DFT results

Calculations on polar orthorhombic (Pca21) ZrO2 with Ge on 6.25% of the cation sites (epitaxially strained to the (001) plane of the polar phase at +3% biaxial strain, in its own lowest-energy orientation, single Zr30Ge2O64 SQS) with r2SCAN+rVV10 yield a mean net Bader charge of Ge of 2.52 e, a mean net Bader charge of Zr of 2.69 e and a mean net Bader charge of O of -1.34 e.